Calculated properties

| Compound | Space group | Case | Theory | Remark | Result |
|---|---|---|---|---|---|
| AgBaBi | P-6m2, no. 187 | - | r²SCAN | - | heat of formation -0.76 eV atom⁻¹ |
| AgAlZr | Cmcm, no. 63 | - | PBEsol | - | bulk modulus 116 GPa |
| Hf2La2O5Se2 | I4/mmm, no. 139 | (101) surface plane, film thickness 8.0 Å | HISS+SOC | - | computed min. direct gap 3.155 eV |
| HfZrTiTeSe5 | Cm | - | r²SCAN+D3(BJ) | - | density of states within about 0.4 eV of the Fermi energy 0.238 states/eV per atom; energy of mixing ΔE_mix (reference states: HfZrTiTe6 and HfZrTiSe6, both in space group Cm) 10.32 meV atom⁻¹ |
| Ag2HgSSe3Sn | Cm, no. 8 | point defect Au_Hg, 1 out of 4 | PET-OMat-S (machine-learned potential) | - | substitution energy 0.72 eV |
| Cu4GeS8TiZn2 | Pm, no. 6 | - | M05-2X | - | median optical excitation energy 9.569 eV |
| BiInMg | F-43m, no. 216 | (110) surface plane, film thickness 7.4 Å | HSE06 | - | vacuum work function 3.87 eV |
| YScZn6 | P4/mmm | Li substituting for Zn (next to 2 Sc, 2 Y and 10 Zn), 1 in 24 | r²SCAN | - | density of states within about 0.4 eV of the Fermi energy 0.271 states/eV per atom |
| Ca2Pt3Sn | R-3m, no. 166 | point defect Al_Pt, 1 out of 12 | r²SCAN | - | substitution energy 0.49 eV |
| Ba2GeBi2 | C2/m | (010) surface, 4.6 Å film | HSE06 | doubtful: it includes the strain energy of another functional's geometry | γ_surf 0.40 J/m² |
| Ag2FeSnS4 | Pmn21 | - | PBEsol+DMFT | not the ground state | computed band-gap energy 0.00 eV |
| La2Co2Ge2N | C2/m | (010) surface, 3.9 Å film | vdW-DF3-opt2 | - | vacuum work function 3.84 eV |